Task: estimate the r2SCAN on r2SCAN+rVV10 geometries result for a surface N atom (bonded to 2 H and Al, and to Zn of the adsorbate; donating an H bond to N; level with the adsorbate-free surface's top heavy atom) beside the adsorbed product of the step N-H* + ZnEt2 → N-ZnEt* + C2H6 on AlN(10$\bar{1}$0) slab with each top Al terminated by a single NH$_{2}$ and each top N by a single H (surface coverage 1.08 nm⁻²) (remark: the product may have lower forms).
Answer: Bader charge of N (ground state) -1.61 e and Bader charge of N (with the core hole, counting its charge) -1.40 e